Q: What does one-shot HSE06 on r²SCAN+rVV10 orbitals and geometries give for a free-standing rutile (P42/mnm) GeO₂(110) slab with 6 cation layers (2x1 cell, bare film, Hf-doped at 1 Ge sites, cell area 36 Å², dopants in the 2nd cation layer) (remark: the same calculation in r2SCAN+rVV10 missed its lab check)?
A: The segregation energy from the film's middle (negative if favorable) is -0.201 eV per Hf.

Task: estimate the one-shot HSE06 on r²SCAN+rVV10 orbitals and geometries result for a free-standing rutile (P42/mnm) TiO₂(110) slab with 6 cation layers (2×1 lateral cell (38 Å²), no adsorbates, 1 substitutional Hf at Ti sites, dopants in cation layer 1 from the surface) (remark: the same calculation in r2SCAN+rVV10 missed its lab check).
Answer: segregation energy from the film's middle (negative if favorable) 0.099 eV per Hf